DFT results

Formula; Symmetry; Method; Result
Mg2RuGe; P63/mmc, #194; r2SCAN+rVV10; formation energy -0.2 eV per atom
Pb2Bi2Se5; P-3m1; DFT-HSE06; calculated least direct gap 0.81 eV